{"formula": "Ta-Fe compound TaFe", "sg": "Cmmm", "xc": "PBE", "magnetic moment [μB per atom]": 0.00}
{"formula": "manganese cobalt gallium germanide Mn2Co4GaGe", "sg": "R-3m", "xc": "PBEsol", "magnetic moment [μB per atom]": 1.13}
{"formula": "Fe-Ru-Co-Ni compound FeRuCo3Ni3", "sg": "P-4m2", "xc": "PBE", "magnetic moment [μB per atom]": 1.28}
{"formula": "Co-Pt-Ni compound Co3Pt2Ni3", "sg": "Pm", "case": "+4.5% uniaxial strain along [010], other dimensions held", "xc": "revPBE", "magnetic moment [μB per atom]": 1.00}
{"formula": "half-Heusler TiFeSb", "xc": "PBE", "remark": "doubtful", "magnetic moment [μB per atom]": 0.32}
{"formula": "Pt2Re2S7Se", "sg": "P3m1", "xc": "PBE+D3(BJ)", "magnetic moment [μB per atom]": 0.05}
{"formula": "titanium vanadium niobium oxide TiV2NbO8", "sg": "Cmm2", "case": "-1% uniaxial strain along [001]", "xc": "AM05", "magnetic moment [μB per atom]": 0.25}
{"formula": "Mn-Pt-Ni-Ga compound MnPtNiGa", "sg": "F-43m", "xc": "PBE", "magnetic moment [μB per atom]": 1.04}
{"formula": "VHfS2Se2", "case": "free-standing 2D crystal, +1.5% biaxial strain in its plane", "xc": "PBE", "remark": "doubtful", "magnetic moment [μB per atom]": 0.18}
{"formula": "lead titanium hafnium oxide PbTi2HfO6", "sg": "R32", "xc": "PBE", "magnetic moment [μB per atom]": 0.17}
{"formula": "Nb-Mn-Co-Cu compound NbMnCo3Cu3", "sg": "P-4m2", "xc": "PBEsol", "magnetic moment [μB per atom]": 0.63}
{"formula": "RuCo3GeSi3", "sg": "R3", "case": "at 7.5 GPa", "xc": "PBEsol", "magnetic moment [μB per atom]": 0.10}
{"formula": "Zr2VRu3Si3", "sg": "Amm2", "case": "-4.5% uniaxial strain along [100]", "xc": "LDA", "remark": "doubtful", "magnetic moment [μB per atom]": 0.02}
{"formula": "Hf3VCN3", "sg": "Amm2", "case": "spins ferromagnetic", "xc": "PBE", "magnetic moment [μB per atom]": 0.12}
{"formula": "La2Co3", "sg": "Cmce", "case": "+2% uniaxial strain along [100]", "xc": "PBE", "magnetic moment [μB per atom]": 0.37}
{"formula": "MnFeCo3Ni3", "sg": "P4mm", "case": "+2% uniaxial strain along [110]", "xc": "PBEsol", "magnetic moment [μB per atom]": 1.36}
{"formula": "sodium thulium oxide NaTmO2", "sg": "I41/amd", "xc": "LDA", "magnetic moment [μB per atom]": 0.50}
{"formula": "VSi", "sg": "F-43m", "xc": "PBE", "magnetic moment [μB per atom]": 0.32}
{"formula": "FeIrMn2", "sg": "Fm-3m", "case": "+1% uniaxial strain along [001], other dimensions held", "xc": "MS2", "magnetic moment [μB per atom]": 1.76}
{"formula": "cobalt bromide CoBr2", "case": "free-standing 2D crystal, +2.4% uniaxial strain along a shortest lattice vector", "xc": "PBEsol", "magnetic moment [μB per atom]": 1.00}
{"formula": "K2Fe4GeO9", "sg": "C2", "xc": "r2SCAN", "magnetic moment [μB per atom]": 0.00}
{"formula": "CoMoSi4", "sg": "Cmmm", "xc": "PBE", "magnetic moment [μB per atom]": 0.16}
{"formula": "iron nickel chloride FeNiCl4", "sg": "Cmmm", "xc": "r2SCAN", "magnetic moment [μB per atom]": 0.33}
{"formula": "iron nickel boride FeNiB", "sg": "Ima2", "xc": "TPSS", "magnetic moment [μB per atom]": 0.82}
{"formula": "manganese telluride MnTe", "sg": "P63/mmc", "case": "+1.2% biaxial strain in the (0001) plane", "xc": "LDA", "magnetic moment [μB per atom]": 0.86}
{"formula": "niobium cobalt carbide Nb4Co2C", "sg": "Fd-3m", "xc": "PBE", "magnetic moment [μB per atom]": 0.28}
{"formula": "Fe3Al", "sg": "Fm-3m", "case": "on the lattice of Fe3Ga", "xc": "PBEsol", "magnetic moment [μB per atom]": 1.50, "measured": "unstrained Fe3Al (Fm-3m): saturation moment per atom = 1.3 μB"}
{"formula": "Sr4MgTi3O10", "sg": "I4/mmm", "xc": "PBE", "magnetic moment [μB per atom]": 0.05}
{"formula": "Mn-Zn compound MnZn3", "sg": "P63/mmc", "xc": "revTPSS", "magnetic moment [μB per atom]": 0.82}
{"formula": "niobium nickel oxide NbNi5O8", "sg": "C2/m", "xc": "PBE+U", "magnetic moment [μB per atom]": 0.07}
{"formula": "Hf3V2Ga3", "sg": "P63/mcm", "xc": "PBE", "magnetic moment [μB per atom]": 0.01}
{"formula": "strontium iron copper oxide Sr2FeCuO6", "sg": "Fm-3m", "xc": "PBEsol", "magnetic moment [μB per atom]": 0.35}